Crystal	Symmetry	Method	Result
Li<sub>4</sub>MoO<sub>5</sub>	I4, no. 79	r²SCAN+U	density 3.82 g/cm³; energy above competing phases 33 meV/atom
Ca2Cu	Pnma	r²SCAN+rVV10	density 2.64 g/cm³; energy above competing phases -5 meV/atom; cohesive energy 2.92 eV/atom; states at Fermi level 0.70 per eV per atom